According to B2GP-PLYP-D3(BJ)//ωB97X-D3(BJ), the gas-phase dissociation GaMe2(NH2) → GaMe2 + NH2 (remark: not checked against measurements) has a 0 K bond dissociation energy of 3.99 eV. According to DFT-HSE06, Na_i diffusion in CuAu-I ordered In0.5Ga0.5As (space group No. 115) (an ordered alloy, path: the lowest for long-range travel within one plane, charge +1) (remark: a rival form or path lies close; not checked against measurements) has a migration volume ΔV_m = ∂E_m/∂P of 3.4 Å^3, a biaxial strain sensitivity of the activation energy for migration, (001) plane, tension positive of -10 meV/%, a minimum strain derivative of the migration barrier over orientations, for tensile strain under uniaxial stress along [100] of the tetragonal cell of -33 meV/% and a (∂E_m/∂ε)_max over orientations, uniaxial stress along [100] in the tetragonal setting, tension positive of 23 meV/%. At the r²SCAN on HSE06 geometries level, a H_i-H_i pair in magnesia (charge +1, spin 1/2, about D2h symmetry) (remark: this charge is never the stable one) shows a sum of H atomic spin populations of 0.40 electrons, a sum of Mg atomic spin populations of 0.06 electrons and a sum of O atomic spin populations of 0.53 electrons. According to DFT-PBEsol, Ni on Al's site in CuAl (space group C2/m) (the 4i Al site whose nearest neighbor is Cu at 2.43 Å, cell with β = 125°) (remark: not checked against measurements) has a formation energy relative to the most stable Ni site in the extreme Cu-rich limit, where a native defect has zero formation energy of 1.16 eV, a formation energy relative to the most stable Ni site in the extreme Al-rich limit, where a native defect has zero formation energy of 2.09 eV and a ΔE_f relative to the most stable Ni site (midpoint chemical potentials) of 1.63 eV.